Computed values

Nb_2 cluster on the hydroxylated (-111) surface of monoclinic HfO2 with 2.3 nm⁻² terminal OH and 2.3 nm⁻² bridging OH, lowest-energy structure found, unreacted with the surface; PBEsol (remark: the same calculation in r2SCAN+rVV10 missed its lab check; rests on an intact structure that is metastable against reacting with the surface); energy gain per atom on clustering of isolated adatoms (positive if clustering is favorable) 1.42 eV; dissociation energy for loss of one atom as an isolated adatom 2.83 eV; formation energy per atom relative to the bulk metal 3.17 eV
reaction Ru(EtCp)(dmpd)* → Ru(cyclo[C(CH2CH3)CCHCHCH])(dmpd)* + H* on Ru(10-15) precovered with 5.9 O per nm², 1.69 nm² cell, dmpd: 2,4-dimethylpentadienyl; r2SCAN+rVV10//rev-vdW-DF2 (remark: the same calculation in rev-vdW-DF2 missed its lab check on clean surfaces' barriers; the layer rearranges into a higher form than its reference, and a lower one may exist; the search may have missed a lower arrangement of the layer); reaction barrier measured from the adsorbed reactant 1.04 eV; energy of the activated complex relative to the reactant in the gas phase -2.43 eV
zinc-blende GaAs (space group F-43m), Ga antisite on the As site complexed with an As vacancy, charge +2, spin 1/2, about Cs symmetry, nucleus: Ga with 1 Ga at 2.45 Å and 3 As at 2.47 to 2.50 Å, 2.45 Å from the atom with the most spin; PBEsol on HSE06 geometries (remark: probably depends on the cell's size; the isotropic part lacks core polarization); isotropic hyperfine parameter a(⁶⁹Ga) -27.8 MHz; ⁶⁹Ga anisotropic hyperfine parameter b (A∥ = a + 2b) 0.41 MHz
HF attack on a Hf(OH)3-OHf(OH)3 cluster representing HfO2 with Hf–O bond rupture in aqueous medium, extra explicit waters: 4, etchant: 1 M, path: new group binds to the metal first; LC-ωPBE-D3(BJ)/SMD//B3LYP-D4 (remark: this method missed its lab check; includes the metal's uptake of water; the metal may hold too few waters; forms with a further bridge, which can be much lower, were left out); G(reactant complex) − G(separated reactants) at 25 °C -119.0 kJ/mol; ΔG‡(TS1) vs. separated reactants (Hf–F formation, 25 °C) -78.0 kJ/mol; free energy of intermediate 1 (bond not yet cleaved, new ligand other than water bound to the metal) at 25 °C with respect to the separated reactants -158.3 kJ/mol; G_rel of the 2nd TS (2 H transfers, T = 25 °C, zero at isolated reactants) -107.1 kJ/mol; Gibbs free energy change at 25 °C from the separated reactants to the second intermediate, with the bond intact and a new non-water ligand on the metal center -105.4 kJ/mol; ΔG‡ for Hf-O bond cleavage via TS3 measured from the separated reactants at 25 °C -103.7 kJ/mol
amorphous In-Ga-Zn oxide (In:Ga:Zn = 3:1:1), O atom (bonded to 2 In and 1 Zn; 3.78 Å from the defect) at interstitial H (charge -1; as H on metal; nearest metals Zn at 1.7 Å, In at 1.8 Å, Zn at 2.8 Å, Ga at 3.1 Å and In at 3.2 Å); r²SCAN (remark: not checked against measurements; a learned potential made the glass; usually not the lowest form at this charge; without the cell's charged background, about 0.2 eV higher per unit of positive charge; with the core hole its sign may differ); O 1s binding energy shift in the initial-state approximation, relative to the O mean in the pristine film -0.35 eV; O 1s binding energy shift without final-state effects, relative to the same atom in the absence of the defect -0.12 eV
gaseous SbCl3(OH2), name: aquatrichloroantimony; binary-encounter-Bethe (BEB) theory on Hartree-Fock orbitals with an ωB97M-V threshold (remark: this method missed its lab check); peak electron-impact TICS 15.2 Å²
Si0.75Ge0.25(110)/SiO2 heterostructure with the Si0.75Ge0.25 epitaxially strained to Si, Si atom (bonded to 3 O at 1.62 to 1.64 Å and 1 Si at 2.41 Å; 1.3 Å from the defect's centre; 2.6 Å into the amorphous SiO2 from the interface) at an O vacancy (charge 0; 3.4 Å into the amorphous SiO2 from the interface) in a stack; HSE06 ΔSCF (remark: atoms' shifts narrowly missed their lab check; one small model of the interface; the frozen core made Si's shifts 12% too large in test molecules; includes this model's interface dipole); ΔBE(Si 2p) vs. the interior average of defect-free Si0.75Ge0.25 3.09 eV
amorphous oxide with a metal composition of In:Ga:Zn = 2:1:3, 36 Zn atoms, pristine structure from quench run 7; r²SCAN (remark: not checked against measurements; a learned potential made the glass); SD over atoms of the Zn 1s chemical shift (initial state) 0.33 eV; minimum initial-state Zn 1s binding energy shift relative to the mean -0.65 eV; highest Zn 1s binding energy shift from the atoms' average in the initial-state approximation 0.86 eV
amorphous Sc2O3, one Ar atom; r2SCAN on r2SCAN+rVV10 geometries (remark: not checked against measurements; a learned potential made the glass); median over 5 cells of the minimum solution energy (relative to the free gas, negative if bound) 2.24 eV
gas-phase ion-pair formation e⁻ + Mg(EtCp)F → Mg(EtCp)⁺ + F⁻ + e⁻; CCSD(T)//ωB97X-D3(BJ) (remark: not checked against measurements); thermochemical threshold at 0 K 9.21 eV
the reaction P(CH3)2* → PCH3* + CH3* on Al/Cu-terminated θ-CuAl2(101); rev-vdW-DF2 (remark: not checked against measurements); surface reaction energy ΔE, each adsorbate in its own cell 0.09 eV
the reaction SiH2Cl2* → SiHCl2* + H* on Si-terminated TaSi2(10-12) precovered with 6.5 I per nm², 1.53 nm² cell; harmonic transition-state theory on r2SCAN+rVV10//rev-vdW-DF2 (remark: the same calculation in rev-vdW-DF2 missed its lab check on clean surfaces' barriers; the surface itself rearranges; an adsorbed state may be short-lived; it may split as it lands; the barrier may be too high, as the path starts above the reactants' lowest state; the layer rearranges into a higher form than its reference, and a lower one may exist; the search may have missed a lower arrangement of the layer); lg(k_fwd/s⁻¹) at 200 °C -19.1; lg(k_fwd/s⁻¹) at 300 °C -13.7; lg(k_fwd/s⁻¹) at 400 °C -9.9
an As vacancy with added 2 F near the interface of Al2O3 on cation-terminated In0.5Ga0.5As(001), 2.0 Å into the In0.5Ga0.5As from interface 1, the upper cation-terminated (001) face of In0.5Ga0.5As against Al2O3; TASK (remark: one site in one model; one charge is only metastable; the same calculation in HSE06 missed its lab check); E(+1/0) − E_V, with E_V of In0.5Ga0.5As 1.21 eV
a-InGaZnO4 (cooling rate 3 K/ps), O atom (neighbours Ga at 1.83 Å (which has 4 O), Ga at 1.84 Å (4 O), In at 2.33 Å (4 O); 3.62 Å from the defect) at an O vacancy (charge 0; the missing O was bonded to 1 In, 1 Ga and 1 Zn; nearest metals Zn at 1.5 Å, In at 1.6 Å, Ga at 2.6 Å, Ga at 3.3 Å and In at 3.7 Å), spectral broadening 1 eV, measured ZnO peak used as the energy calibration standard; r2SCAN with half a core hole (remark: not checked against measurements; a learned potential made the glass); maximum cross-section σ_max of the 1st of 3 O K-edge absorption peaks 1.13 Mb; absolute height of the 2nd of 3 peaks in the oxygen K-edge absorption spectrum 0.93 Mb; O K-edge XAS peak height (absolute cross section, 3rd of 3 peaks) 0.66 Mb
amorphous oxide with a metal composition of In:Ga:Zn = 1:3:6, O atom (bonded to 1 In, 1 Ga and 1 Zn; 3.81 Å from the defect) at interstitial H (charge +1; as a hydroxyl; nearest metals Ga at 2.5 Å, Zn at 2.6 Å, In at 3.0 Å, Zn at 3.0 Å and Zn at 3.1 Å); LAK on r2SCAN geometries (remark: such values missed their lab check; a learned potential made the glass); ¹⁷O NMR quadrupolar coupling parameter C_Q 4.64 MHz
HfZrO4 (space group Pc), native O interstitial, spin-polarized, total moment 0 μB at charge state +2 and 1 μB at charge state +1, not the lowest-energy structure but a metastable one at charge state +1; HSE06 (remark: one charge is never the lowest (negative U); the carrier changes its orbital on the way; the host also self-traps holes; such barriers missed their lab check, and real ones can be far lower); ΔE_b for hole capture, q = +1 (classical, from potential energy curves along the configuration coordinate) 0.21 eV
fluorinated bixbyite Y2O3(111), with 3.1 bridging F per nm², recoil ejection of O from the surface, kick along the outward normal to the O atom, which has 4 O-Y bonds to the surface and lies 1.78 Å below the highest atom, 1.94 nm² cell at 0 K, one trajectory after a recoil of 12.23 eV; r2SCAN molecular dynamics; increase in potential energy at t = 4.48 fs 0.66 eV; increase in potential energy at t = 9.16 fs 2.02 eV; increase in potential energy at t = 13.35 fs 3.51 eV; increase in potential energy at t = 19 fs 5.38 eV; increase in potential energy at t = 25.59 fs 6.76 eV; increase in potential energy at t = 31.81 fs 7.61 eV
an N vacancy with added S near the interface of Si3N4 on the polar faces of GaN, 1.4 Å into the GaN from interface 1, the Ga face, (0001), of GaN against Si3N4; HISS (remark: one site in one model; one charge is only metastable; the same calculation in HSE06 missed its lab check); E(+1/-1) − E_V, with E_V of GaN 4.37 eV
Si(OEt)4 adsorbed on GaN(0001), with NH2 on three in four of the top Ga atoms and NH3 on the rest, coverage 0.95 per nm², intact; rev-vdW-DF2//r2SCAN+rVV10 (remark: not checked against measurements; the slab has an unscreened polarization field); E_slab+ads − E_slab − E_ads,free -0.74 eV
SiH3SiH2 adsorbed on Ni-terminated δ-Ni2Si(100) (axes b < a < c) precovered with 13.4 Si per nm², 1.05 nm² cell; rev-vdW-DF2 (remark: the surface itself rearranges); q_Bader(ads) 0.07 e; adsorption-induced work function change -0.28 eV; highest harmonic wavenumber of the adsorbate 2151 1/cm
amorphous In-Ga-O with In:Ga = 1:2, O atom (bonded to 2 In and 1 Ga; 3.89 Å from the defect) at an O vacancy with two H 3.5 and 4.1 Å away (charge 0; as two H on metals; the missing O was bonded to 1 In and 2 Ga; the metals nearest to the vacant site are Ga at 2.0 Å, In at 2.0 Å, Ga at 2.3 Å, In at 3.0 Å and In at 3.5 Å); HSE06 on r2SCAN geometries (remark: such values missed their lab check; a learned potential made the glass); ¹⁷O NMR quadrupolar coupling parameter C_Q 5.95 MHz
amorphous oxide with a metal composition of In:Ga:Zn = 1:1:2, In atom (neighbours O at 2.07, 2.17, 2.40, 2.42 and 2.55 Å; H at 1.73 Å; nearest metal Zn at 3.21 Å; 1.73 Å from the defect) at an O vacancy holding two H (charge 0; as two H on metals; the missing O was bonded to 2 In and 2 Zn; nearest metals Zn at 1.8 Å, In at 2.2 Å, In at 2.4 Å, Zn at 2.6 Å and Ga at 3.3 Å); LAK ΔSCF on r2SCAN geometries (remark: not checked against measurements; a learned potential made the glass); In 3d core-level binding energy shift relative to the In average in the defect-free film 0.12 eV
zinc-blende InAs (space group F-43m), Cr-on-In substitution, +1 charge state with 2 unpaired e⁻, excluding scattering by free carriers; r2SCAN + T-matrix and Boltzmann transport (remark: this method missed its lab check on dopants that give free carriers; the defect's scattering is probably a little low; leaves out scattering by the defect's spin or reorientation; the host's gap nearly or wholly closes in this functional); lattice thermal conductivity (LTC) with 1 × 10^17 defects/cm^3 at room temperature 24.2 W m-1 K-1; k_L (300 K, defect conc. 1e18 cm⁻³) 24.0 W m-1 K-1; lattice thermal conductivity κ_l (300 K, 1e19 defects/cm³) 22.7 W m-1 K-1; lattice contribution to the thermal conductivity at room temperature with 1 × 10²⁰ defects per cm³ 16.2 W m-1 K-1; lattice thermal conductivity at room temperature for a defect concentration of 1 × 10²¹ cm⁻³ 7.37 W m-1 K-1
diamond cubic Si (space group Fd-3m), As on Si's site next to As on Si's site, net spin 1 μB at charge +1 and 0 μB at charge 0; HISS (remark: it has rearranged away from the named sites; the pair isn't bound at some charges; one vibration describes it poorly; such barriers missed their lab check, and real ones can be far lower); ΔE_b for hole capture, q = 0 (classical, from potential energy curves along the configuration coordinate) 0.07 eV